Computed values

Calculations on a Zr atom (in C6H18N3Zr; bonded to 3 N, and to 2 O of the surface) of the adsorbed product of the step O-H* + Zr(NMe2)4 → O-Zr(NMe2)3* + HNMe2 on hydroxylated wurtzite-phase ZnO(101̄0) carrying 3.0 terminal and 3.0 bridging OH with 3.0 co-adsorbed H₂O per nm² (0.75 nm⁻² coverage) with r²SCAN ΔSCF on r²SCAN+rVV10 geometries (remark: its lab check passed, but had no case like this; its calibration, in a metal, may not carry over; the product may have lower forms; less sure for a transition metal in a compound) yield a Zr 3d5/2 binding energy (referenced to the vacuum level of the adsorbate-free surface, calibrated to one measured line) of 185.07 eV. Calculations on a Zr atom (bonded to 3 N and C, and to 3 Co of the surface) of intact adsorbed ZrCp(NMe2)3 on bare CoSi2(111), ending in a Si-Co-Si trilayer (coverage 0.91 per nm²) with PBEsol ΔSCF on r²SCAN+rVV10 geometries (remark: its lab check passed, but had no case like this; partly dissociated, with a bond stretched by over 18%; its calibration, in a metal, may not carry over; less sure for a transition metal in a compound) yield a BE(Zr 3d5/2) relative to the Fermi edge with single-line experimental calibration of 180.36 eV. With PBEsol ΔSCF on r²SCAN+rVV10 geometries, we obtain for a surface Zr atom (bonded to 6 O, and to Cl of the adsorbate; 1.7 Å below the adsorbate-free surface's top heavy atom; one of 2 alike) beside intact adsorbed Si(nPr)Cl3 on hydroxyl-covered monoclinic ZrO₂(1̄11) with a bridging OH density of 4.5 × 10¹⁴ cm⁻² (0.75 nm⁻² coverage) (remark: its lab check passed, but had no case like this; partly dissociated, with a bond stretched by over 18%; its calibration, in a metal, may not carry over; at best metastable, as a reacted form is lower; a bond of the surface opens; less sure for a transition metal in a compound) a Zr 3d5/2 binding energy (referenced to the vacuum level of the adsorbate-free surface, calibrated to one measured line) of 185.97 eV.